Computed values

Crystal; Symmetry; System; Method; Mean lattice thermal conductivity at 300 K by the Boltzmann equation in r2SCAN+U, with one element's mass changed [W/(m K)]; Lattice thermal conductivity in its best direction at 300 K by the Boltzmann equation in r2SCAN+U, with one element's mass changed [W/(m K)]; Lattice thermal conductivity in its worst direction at 300 K by the Boltzmann equation in r2SCAN+U, with one element's mass changed [W/(m K)]; Ratio of the best direction's lattice thermal conductivity to the worst's at 300 K by the Boltzmann equation in r2SCAN+U, with one element's mass changed; Mean lattice thermal conductivity with one isotope of each element at 300 K by the Boltzmann equation in r2SCAN+U, with one element's mass changed [W/(m K)]; Mean width of the phonons, as a share of their frequency, at 300 K by the Boltzmann equation in r2SCAN+U, with one element's mass changed [%]
LiW3O5N; Cmc21; temperature: 300, mass of: Li, mass: 1.0; Boltzmann equation in r²SCAN+U, with Li's mass set to 1; 31.00; 47.14; 1.09; 43.27; 31.49; 2.65